First-principles data

KCaHfNbO6 in F-43m by DFT-HSE06 => calculated direct band gap 3.902 eV
L12 ScPt₃ by DFT-PBE => average DOS within approximately ±0.2 eV of the Fermi level 0.709 states/eV per atom, average Fermi velocity 3.770 10⁵ m/s
GaAlO₃ (gallium aluminum oxide) in #161 by DFT-PBEsol => atomic volume 9.2 A^3/atom
Ca₂H₂ClBr in #99, (001) plane strained biaxially by -3% by DFT-HSE06 => calculated direct band gap 5.095 eV
gallium phosphide (GaP) in #166, +1.5% equibiaxial strain in (0001), other strain components zero by DFT-PBEsol (remark: doubtful) => average ε_∞ 12.85, polarization-averaged long-wavelength refractive index 3.585 [expt.: unstrained GaP (F-43m): electronic permittivity = 9.1 (300 K), refractive index = 3.31 (typical value)]
Ru7Rh in Amm2 by vdW-DF2 => average DOS within approximately ±0.2 eV of the Fermi level 0.884 states/eV per atom
CoPdPt₂Ni₄ intermetallic in #47 by DFT (LDA) (remark: doubtful) => total magnetic moment per atom 0.59 μ_B/atom
Al4TeSe2S in P3m1 by PET-MAD-S 1.6+D3(BJ) (machine-learned potential) => elastic modulus C44 7.55 GPa
Si3Ge5 in P-43m, +1% biaxial strain in the (001) plane by GFN1-xTB (tight binding) => energy difference ΔE with respect to the unstrained lattice 1.659 meV atom⁻¹, half-trace of the in-plane stress tensor (compression negative) 1.097 GPa
YScGaN₃ (yttrium scandium gallium nitride) in #156, (0001) plane strained biaxially by -0.75% by PET-OMat-S+D3(BJ) (machine-learned potential) => atomic volume 11.6 A^3/atom
Hf₄AgZnAl₆ intermetallic in #12, +1.5% [010]/[100] shear strain by PBE+rVV10L => average DOS within approximately ±0.4 eV of the Fermi level 0.559 states/eV per atom
antimony (Sb), sheet by DFT-PBEsol => highest Γ-point phonon frequency of the simulation cell 172.7 1/cm
Al4TeSeS2 in P3m1 by PET-MAD-S 1.6+D3(BJ) (machine-learned potential) => atomic volume 24.8 A^3/atom
ordered Ge₀.₁₂₅Si₀.₈₇₅ in #121, (001) plane strained biaxially by -0.5% by GFN1-xTB (tight binding) => energy difference ΔE with respect to the unstrained lattice 0.452 meV atom⁻¹, half-trace of the in-plane stress tensor (compression negative) -0.656 GPa
TiMg intermetallic in #187 by r2SCAN+rVV10 => average DOS within approximately ±0.2 eV of the Fermi level 1.052 states/eV per atom, average Fermi velocity 2.723 10⁵ m/s
GeSi₅C₆ in #156 by DFT-PBEsol => ΔH_f -0.16 eV/atom
ordered Si₀.₅Ge₀.₂₅Sn₀.₂₅ in #160, +0.8% strain applied along the [11̄00] axis by DFT-PBEsol (remark: without LO-TO splitting) => highest-frequency Γ mode without LO–TO splitting 381 1/cm
ordered WGe₀.₂₅Si₁.₇₅ in #6, (001) plane strained biaxially by -1.6% by DFT-PBEsol => average DOS within approximately ±0.4 eV of the Fermi level 0.139 states/eV per atom
InBNP in #187 by PBE+D3 (remark: without LO-TO splitting) => highest-frequency Γ mode without LO–TO splitting 733 1/cm
magnesium titanate (MgTiO₃) in #148, cell parameters taken from MgSnO₃ by DFT (LDA) => m_h* (harmonic average over directions) 1.917 m_e
ordered SnS₁.₂₅Se₀.₇₅ in #8, +3% strain applied along the [010] axis by PET-OMAD-S+D3(BJ) (machine-learned potential) => atomic volume 22.1 A^3/atom
Al3As2Sb in P3m1 by DFT-PBEsol => atomic volume 24.9 A^3/atom
Sc₃InAlN₅ (scandium indium aluminum nitride) in #107 by DFT (LDA) (remark: doubtful: it includes the strain energy of another functional's geometry) => ΔH_f -1.67 eV/atom
Cu₂TaNbO₆ (copper tantalum niobium oxide) in #146, external pressure of 6 GPa by PET-OMAD-S (machine-learned potential) => atomic volume 10.6 A^3/atom
h-boron nitride, +2% uniaxial deformation along [112̄0], cell otherwise fixed by rev-vdW-DF2 => energy difference ΔE with respect to the unstrained lattice 9.425 meV atom⁻¹, axial stress under uniaxial loading (tensile positive) 16.61 GPa
ZrVN₂ (zirconium vanadium nitride) in #187 by PW91 => average DOS within approximately ±0.2 eV of the Fermi level 0.657 states/eV per atom, average Fermi velocity 3.494 10⁵ m/s
TiNbC₂ (titanium niobium carbide) in #123, external pressure of 1.5 GPa by DFT-PBE => average DOS within approximately ±0.2 eV of the Fermi level 0.324 states/eV per atom, average Fermi velocity 6.225 10⁵ m/s
TaNb₃As₂Bi₂ in #25 by DFT-PBEsol => atomic volume 19.8 A^3/atom
silicon dicarbide (SiC₂) in #164, (0001) plane strained biaxially by +0.5% by PET-OMAD-S (machine-learned potential) => wavenumber of the lowest-lying optical phonon at the Brillouin zone centre (negative if imaginary) 185.8 1/cm
MgZn₂ intermetallic in #12 by DFT-PBE => ρ_calc 5.076 g/cm³, average nearest-neighbor distance 2.767 angstrom, a-axis length 10.69 angstrom, b lattice parameter 2.997 angstrom, lattice constant c 6.575 angstrom, conventional unit cell angle β 105.5 deg [expt.: MgZn2 (η', distorted Ni2In (B8_2) type, P21/m): density = 4.34 g/cm³ (density from lattice constants, precipitate in Al-Zn-Mg alloy, electron diffraction)]
SnGeSiN₄ in #6, (100) plane strained biaxially by -2.4% by DFT-PBEsol (remark: doubtful) => m_h* (harmonic average over directions) 2.700 m_e
Ti₆CN₅ in #12, (100) plane strained biaxially by +0.75% by LAK => average DOS within approximately ±0.4 eV of the Fermi level 0.354 states/eV per atom